Simulation summary

At the HSE06-D3(BJ)//r2SCAN+rVV10 with a CCSD(T) cluster correction level, the reaction Ge-O-H* + SiMe3(NMe2) → Ge-O-SiMe3* + HNMe2 (next cycle's ligand exchange; following O-H* + GeCl4 → O-GeCl3* + HCl and then O-GeCl3* + H2O → O-GeCl2(OH)* + HCl and then O-GeCl2(OH)* + H2O → O-GeCl(OH)2* + HCl and then O-GeCl(OH)2* + H2O → O-Ge(OH)3* + HCl; the grafted Ge is bonded to one O of the surface) on hydroxylated α-cristobalite SiO2(101) (single silanols, 4.9 OH/nm²) (1.63 nm² cell) (remark: r2SCAN+rVV10 missed its lab check on barriers) shows an activation barrier (from the adsorbed state) of 0.60 eV, a transition-state energy (relative to the separated reactants) of -0.40 eV and a reverse barrier (from the adsorbed products) of 0.98 eV.